Li3NbS4 in P-43m; HSE06@PBE; theoretical band gap: 4.1 eV
SnK₈Si₃O₁₂ in Pm; DFT-r2SCAN (remark: doubtful); harmonic mean of the directional hole effective masses: 1.700 m_0